LDA run on K2HgTe2 (Ibam), Se substituting for Te, 1 in 12 (remark: doubtful: it includes the strain energy of another functional's geometry) finished: substitution energy = -0.15 eV
HSE run on wurtzite ZnO (P63mc), Nb substituting for Zn, 1 in 18 (remark: doubtful: it includes the strain energy of another functional's geometry) finished: substitution energy = 1.01 eV
r²SCAN run on Ru6Si5Zn (C2/m, No. 12), As_Si center (site 1 of 3), 1/10 substitution finished: substitution energy = 1.52 eV
r2SCAN+D3(BJ)-ATM run on Al2TaZn (P4/mmm, No. 123), Sn_Ta center, 1/8 substitution finished: substitution energy = 2.66 eV
r2SCAN+D3(BJ) run on Mo3NbSe6Te2 (P1, No. 1), Bi_Te center (next to 1 Mo and 2 Nb), 1/4 substitution finished: substitution energy = 0.91 eV
r2SCAN+rVV10 run on stannite Cu2SiTe4Zn, Re_Cu center, 1/10 substitution (remark: doubtful) finished: substitution energy = 3.98 eV
r²SCAN run on Be3Cd2Se7Zn2 (Cm, No. 8), As_Se center (site 2 of 7), 1/21 substitution finished: substitution energy = 2.38 eV
vdW-DF-C09 run on C4Ge11Si (Pm, No. 6), B_C center (site 1 of 4), 1/8 substitution (remark: doubtful: it includes the strain energy of another functional's geometry) finished: substitution energy = -1.44 eV
r²SCAN run on BaS3Sr2 (Immm, No. 71), O_S center (site 1 of 2), 1/15 substitution finished: substitution energy = -0.01 eV
r2SCAN+SOC run on Ge2Hf3 (P4/mbm, No. 127), Ti_Ge center, 1/12 substitution (remark: doubtful: it includes the strain energy of another functional's geometry) finished: substitution energy = 2.71 eV
r2SCAN+rVV10 run on CSi (P3m1, No. 156), O_C center (site 1 of 5), 1/35 substitution finished: substitution energy = 0.13 eV
LDA run on B3 AlSb, Hf_Al center, 1/27 substitution (remark: doubtful: it includes the strain energy of another functional's geometry) finished: substitution energy = 1.78 eV